DFT results

r2SCAN+U predicts that trigonal Sr3LaAgMn2O9 in P321, trigonal has an E_f of -2.6 eV atom⁻¹.
r2SCAN+U predicts that rhombohedral FeIr3O6 in R3, rhombohedral has a modulus of rigidity of 76 GPa and an elastic modulus (E) of 207 GPa.
DFT (r2SCAN) gives monoclinic GeWO4 in C2/m, monoclinic a theoretical Eg of 0.2 eV.
DFT (PBEsol) predicts that trigonal Ti2Tc5Ge2 in P3m1, trigonal has a ρ of 9.61 g/cm³, an energy relative to the most stable decomposition products of 54 meV/atom and a DOS at EF of 0.96 per eV per atom.
DFT (r2SCAN) predicts that Nb5Ge3 in I4/mcm has a lowest mode Grüneisen parameter among Γ-point phonons above 50 cm⁻¹ of 1.18, a Grüneisen parameter γ of the highest Γ-point mode of 1.68, a pressure coefficient of the highest zone-center phonon frequency of 2.87 cm⁻¹ per GPa, an ω_max(Γ) without LO-TO splitting of 321 cm^-1, a pressure coefficient of the highest-frequency Raman mode of 2.87 cm⁻¹ per GPa and a bulk modulus B under hydrostatic conditions of 188 GPa.
DFT (r2SCAN) gives PaNbO5 in Pnma (no spin) an E_f of -3.4 eV atom⁻¹.
DFT (r2SCAN) gives rhombohedral Cu37Ga9Si6 in R3m, rhombohedral a volume per atom of 12 Å³/atom.
revTPSS predicts that rhombohedral Zr2Ru3SbAs in R3m, rhombohedral has a volume per atom of 17 Å³/atom.
G₀W₀@r2SCAN (with r2SCAN's spin-orbit coupling added) gives orthorhombic ZnSiO3 in Pbca, orthorhombic a theoretical Eg^dir (G0W0+SOC) of 6.68 eV and a theoretical direct QP gap minus fundamental QP gap (G_0W_0, SOC included) of 0.00 eV.
DFT (r2SCAN) predicts that Ba4Pb3Ti4Nb4O24 in P-3m1 (remark: the magnetic order is undecided) has a largest site-resolved magnetic moment of 0.09 Bohr magnetons, a magnetic polarization J of 0.00 T, a magnitude of the spin polarization at the Fermi level of 40 % and an energetic preference for ferromagnetism over the lowest-lying alternative ordering of 3 meV per magnetic atom.
anisotropic Eliashberg theory in r2SCAN predicts that Ti2GaN MAX phase has a Tc (anisotropic Eliashberg, r2SCAN) of 0.0 K.
hybrid DFT (HSE06) predicts that rhombohedral AgThNb2O3N3 in R3, rhombohedral has a volume per atom of 13 Å³/atom.
DFT (r2SCAN) predicts that Zr3GeN in Cmcm has a total magnetic moment per atom of 0.0 μ_B/atom.
r2SCAN, from the optical spectrum gives cubic PtGe2 in Fm-3m, cubic (wavelength: 830, thickness: 10) a free-carrier plasma energy of 6.23 eV.
DFT (r2SCAN) gives rhombohedral Ti2Be2C3 in R-3m, rhombohedral an E_f of -0.7 eV atom⁻¹.
optB86b-vdW gives orthorhombic Y2SnTe7 in Cmmm, orthorhombic an E_f of -0.8 eV atom⁻¹.